Simulation summary

silver aluminum gallium sulfide Ag2AlGaS4 (I-4)
functional: r2SCAN
average volume per atom: 21.4 Å³/atom

TaTi3Si4 (Pmmm), at 4.5 GPa
functional: PET-MAD-S 1.6 (machine-learned potential)
average volume per atom: 14.3 Å³/atom